| compound | case | method | remark | vertical transition level relative to the a-Si3N4 valence band maximum, q = +1 → 0 [eV] | E(q = 0, geometry of q = +1) − E(q = 0, relaxed geometry) [eV] | vertical transition level relative to the a-Si3N4 valence band maximum, q = 0 → +1 [eV] | E(q = +1, geometry of q = 0) − E(q = +1, relaxed geometry) [eV] | mass-weighted structural difference between the equilibrium geometries in charge states +1 and 0 [amu^½ Å] |
|---|---|---|---|---|---|---|---|---|
| O replacing N near the interface of a SiO2 overlayer on Si3N4 | 0.5 Å deep in the a-Si3N4 layer measured from interface 2, bonded to 3 Si | HSE | one site in one model; this method missed its lab check | 3.71 | 1.52 | 0.92 | 1.26 | 2.8 |